ZnRu2Y3(110) (P4/mmm) (9.6 Å thick layer) was studied in HSEsol (remark: doubtful), where its electronic DOS in a window of about ±0.2 eV centered on the Fermi energy equals 0.582 states/eV per atom.
IrGe2(110) (Fm-3m) (4.2 Å thick layer) was studied in PBEsol, where its electronic DOS in a window of about ±0.2 eV centered on the Fermi energy equals 0.485 states/eV per atom.
The (001) surface of YZr4N4 (I4/m) (9.1 Å film) was studied in r2SCAN+D3(BJ)-ATM, where its electronic DOS in a window of about ±0.2 eV centered on the Fermi energy equals 0.478 states/eV per atom.
Within LDA, Sn2GeSi(10-10) (P-3m1) (hydrogen-terminated film, 7.3 Å thick) is found to have an electronic DOS in a window of about ±0.2 eV centered on the Fermi energy of 0.054 states/eV per atom.
Cu2Ir3(10-11) (R-3m) (6.9 Å thick layer) was studied in r2SCAN, where its electronic DOS in a window of about ±0.2 eV centered on the Fermi energy equals 1.018 states/eV per atom.
NbTi2(001) (I4/mmm) (13.1 Å thick layer) was studied in mTASK, where its electronic DOS in a window of about ±0.2 eV centered on the Fermi energy equals 1.585 states/eV per atom.
Within HISS, Al2Ni2CoTi(010) (Cmmm) (12.4 Å thick layer) is found to have an electronic DOS in a window of about ±0.2 eV centered on the Fermi energy of 0.269 states/eV per atom.
Within r2SCAN, Al4RhIr3 (I4/mmm) is found to have an electronic DOS in a window of about ±0.2 eV centered on the Fermi energy of 0.271 states/eV per atom.
IrMnCaGe2 (I-4m2) was studied in r2SCAN, where its electronic DOS in a window of about ±0.2 eV centered on the Fermi energy equals 0.358 states/eV per atom, its near-EF spin polarization equals 13.45 % and its maximum site-projected spin moment equals 3.333 Bohr magnetons.
A (101) film of Th2Ge (about 12 Å thick, with Sn for the outermost Ge) was studied in r2SCAN, where its electronic DOS in a window of about ±0.2 eV centered on the Fermi energy equals 1.011 states/eV per atom.
Within r2SCAN, Ti4N5 (I4/m) is found to have an electronic DOS in a window of about ±0.2 eV centered on the Fermi energy of 0.230 states/eV per atom.
Within r2SCAN, the (11-20) surface of Sr2PdGa3 (P-6m2) (4.3 Å film) (remark: doubtful) is found to have an electronic DOS in a window of about ±0.2 eV centered on the Fermi energy of 0.603 states/eV per atom.
Within r2SCAN, ZnV4GeC2(11-20) (P-6m2) (7.3 Å thick layer) is found to have an electronic DOS in a window of about ±0.2 eV centered on the Fermi energy of 0.762 states/eV per atom.
The (110) surface of MoAs2 (C2/m) (9.1 Å film) was studied in r2SCAN+SOC, where its electronic DOS in a window of about ±0.2 eV centered on the Fermi energy equals 0.574 states/eV per atom.
A slab cut parallel to the (001) plane of In8Mg (~10 Å thick, outermost In replaced by Cd) was studied in HSE06 (remark: doubtful), where its electronic DOS in a window of about ±0.2 eV centered on the Fermi energy equals 0.397 states/eV per atom.
SnPd6La2(10-11) (P-3m1) (3.9 Å thick layer) was studied in HSE06, where its electronic DOS in a window of about ±0.2 eV centered on the Fermi energy equals 0.329 states/eV per atom.
Ga2Rh3Mn(11-20) (P-3m1) (6.3 Å thick layer) was studied in HSE06, where its electronic DOS in a window of about ±0.2 eV centered on the Fermi energy equals 0.199 states/eV per atom, its near-EF spin polarization equals 4.27 % and its maximum site-projected spin moment equals 4.397 Bohr magnetons.
Within optPBE-vdW, Au6Pd3Mn2(001) (C2/m) (9.8 Å thick layer) is found to have an electronic DOS in a window of about ±0.2 eV centered on the Fermi energy of 0.416 states/eV per atom, a near-EF spin polarization of -21.01 % and a maximum site-projected spin moment of 4.027 Bohr magnetons.
Mo2W3V3 (Immm) was studied in PBEsol, where its electronic DOS in a window of about ±0.2 eV centered on the Fermi energy equals 0.543 states/eV per atom.
Within r2SCAN+SOC, Pd5Pt (P-6m2) is found to have an electronic DOS in a window of about ±0.2 eV centered on the Fermi energy of 2.000 states/eV per atom.
A sheet of HfSeTe (Pm) (1 layer) was studied in MS-B86bl, where its electronic DOS in a window of about ±0.2 eV centered on the Fermi energy equals 0.130 states/eV per atom.
Sn4AgNi2 (R-3m) was studied in HSE06, where its electronic DOS in a window of about ±0.2 eV centered on the Fermi energy equals 0.273 states/eV per atom.
Within optB88-vdW, Sc2SbBi(010) (Pbcm) (10.8 Å thick layer) is found to have an electronic DOS in a window of about ±0.2 eV centered on the Fermi energy of 0.205 states/eV per atom.
VZrSb (I4/mmm) was studied in r2SCAN, where its electronic DOS in a window of about ±0.2 eV centered on the Fermi energy equals 0.561 states/eV per atom.
La2Sb(101) (P4/nmm) (12.3 Å thick layer) was studied in r2SCAN+SOC (remark: doubtful), where its electronic DOS in a window of about ±0.2 eV centered on the Fermi energy equals 1.155 states/eV per atom.
GaZnRu2Sc4(11-20) (R-3m) (11.4 Å thick layer) was studied in SOGGA, where its electronic DOS in a window of about ±0.2 eV centered on the Fermi energy equals 0.761 states/eV per atom.
Within HSE06, VTa2C2(11-20) (R-3m) (4.6 Å thick layer) is found to have an electronic DOS in a window of about ±0.2 eV centered on the Fermi energy of 0.562 states/eV per atom.
Sc3Mg5(100) (I4/mmm) (12.6 Å thick layer) was studied in r2SCAN, where its electronic DOS in a window of about ±0.2 eV centered on the Fermi energy equals 1.019 states/eV per atom.
A slab cut parallel to the (10-10) plane of Ga3MnCa3Ge2 (approximately 12 Å thick, indexed in the ordered unit cell, with Mg on the outermost Ca sites) was studied in HSE06, where its electronic DOS in a window of about ±0.2 eV centered on the Fermi energy equals 0.293 states/eV per atom, its near-EF spin polarization equals -16.23 % and its maximum site-projected spin moment equals 4.069 Bohr magnetons.
Within rMS-RPBEl, a slab cut parallel to the (110) plane of CuRuYLa (~7 Å thick, outermost Cu replaced by Au) is found to have an electronic DOS in a window of about ±0.2 eV centered on the Fermi energy of 0.638 states/eV per atom.
Within PBEsol, NiScLaP2(10-10) (P6_3mc) (6.9 Å thick layer) is found to have an electronic DOS in a window of about ±0.2 eV centered on the Fermi energy of 0.604 states/eV per atom.
SnPt2MgSr(100) (I-4m2) (4.3 Å thick layer) was studied in PBEsol (remark: doubtful), where its electronic DOS in a window of about ±0.2 eV centered on the Fermi energy equals 0.728 states/eV per atom.